Computed values

Q: What does r²SCAN give for ilmenite CdTiO3 (R-3)?
A: The pressure coefficient of the band gap dE_g/dP is 18.0 meV/GPa, the computed change in band gap per unit volumetric strain is -3.01 eV, the computed slope of the minimum direct gap vs. ln(V/V_0) is -2.57 eV and the bulk modulus under hydrostatic loading is 167 GPa.
When CdTiO3 (phase not stated) is measured, the bulk modulus is 214 GPa.

Q: What does r²SCAN give for V₁₂Cr intermetallic (R-3m)?
A: The spontaneous magnetization is 0.017 T and the spin polarization at E_F is 20 %.

Q: What does r²SCAN give for the 57Fe nuclear gamma resonance (NGR) spectrum of Fr₂MgFe(CN)₆ (Fm-3m)?
A: The δ(Fe) relative to α-Fe is -0.18 mm/s and the Fe Mössbauer ΔE_Q is 0.00 mm/s.

Q: What does r2SCAN+U give for K₃Fe(PO₄)₂ (P-3m1)?
A: The average Bader charge of K is 0.87 e, the average Bader charge of Fe is 2.07 e, the average Bader charge of P is 3.86 e and the average Bader charge of O is -1.55 e.